Crystal; Space group; Functional; Remark; Result
Ag2HgGeS4; I-42m; GGA-PBEsol; -; "shear modulus (Hill average) 17.17 GPa; Young's modulus (Hill average) 47.40 GPa; elastic constant C11 79.05 GPa; elastic constant C12 59.14 GPa; elastic constant C13 59.37 GPa; elastic constant C33 81.21 GPa"
Mo3 Ta1 V2; I4/mmm; PET-MAD-S 1.6 (machine-learned potential); -; "shear modulus (Hill average) 63.55 GPa; Young's modulus (Hill average) 169.9 GPa; elastic constant C11 253.9 GPa; elastic constant C12 148.9 GPa; elastic constant C13 116.0 GPa; elastic constant C33 287.8 GPa"
Ta2CoB2; Immm; PET-OMat-S (machine-learned potential); -; "shear modulus (Hill average) 167.7 GPa; Young's modulus (Hill average) 414.6 GPa; Poisson's ratio (Hill average) 0.236; longitudinal speed of sound in a polycrystal 6.056 km/s; transverse speed of sound in a polycrystal 3.560 km/s; elastic Debye temperature 526.6 K"
Cl2 Mg1 S1 Sr1; P2/m; rVV10; -; "shear modulus (Hill average) 9.22 GPa; Young's modulus (Hill average) 24.88 GPa; Poisson's ratio (Hill average) 0.349"
Li2 Na1 Rh3 Se6; R3̄; MACE-MPA-0+D3(BJ) (machine-learned potential); -; "shear modulus (Hill average) 25.32 GPa; Young's modulus (Hill average) 66.12 GPa; elastic constant C11 114.9 GPa; elastic constant C12 55.59 GPa; elastic constant C13 39.51 GPa; elastic constant C33 56.06 GPa"
Br1 I2 Na3; Imm2; GGA-PBEsol; -; "shear modulus (Hill average) 1.34 GPa; Young's modulus (Hill average) 3.87 GPa; Poisson's ratio (Hill average) 0.447; longitudinal speed of sound in a polycrystal 2.256 km/s; transverse speed of sound in a polycrystal 0.699 km/s"
Sc4InSnC2; P-6m2; PET-OMAD-S (machine-learned potential); -; "shear modulus (Hill average) 51.43 GPa; Young's modulus (Hill average) 127.8 GPa; elastic constant C11 161.9 GPa; elastic constant C12 56.34 GPa; elastic constant C13 33.90 GPa; elastic constant C33 171.6 GPa"
In5Sn2; C2/m; MACE-MPA-0 (machine-learned potential); doubtful: it relaxed to a cell whose proportions differ from the given one's by over 8%; "shear modulus (Hill average) 4.34 GPa; Young's modulus (Hill average) 12.49 GPa; Poisson's ratio (Hill average) 0.439; longitudinal speed of sound in a polycrystal 2.374 km/s; transverse speed of sound in a polycrystal 0.786 km/s; elastic Debye temperature 88.32 K"